crystal & symmetry & system & theory & result \\
\hline
CaCoSi & P4/nmm & (100) surface, 17.4 Å film & PBEsol & work function 3.39 eV \\
RuRh2Pt(100) slab & #119 & 5.7 Å slab & r²SCAN & mean distance to the nearest neighbour 2.637 Å; distance between the film's outermost nuclei 3.700 Å; shortest distance between two atoms 2.620 Å \\
CsRbVF2Br4 & I-4m2 & - & PBEsol & volume 30.5 Å³/atom \\
Ti5IrGa2 & I4/mmm & (100) surface, 9.0 Å film & PBEsol & surface energy 2.02 J/m2 \\